| crystal | symmetry | theory | formation energy per atom [eV atom⁻¹] | measured |
|---|---|---|---|---|
| orthorhombic Y3Sc4GaN8 | Pmmm | PET-OMat-S (machine-learned potential) | -1.57 | - |
| β-quartz GeO2 | P6_222 | PBE | -1.50 | GeO2 (phase not stated): formation enthalpy = -580 kJ/mol (298 K) |